Calculated properties

Q: What does r²SCAN+rVV10 give for interstitial B in trigonal Te [P3121] (remark: this charge state isn't settled)?
A: The distance between B and its nearest neighbor Te in the +3 charge state is 2.21 angstrom.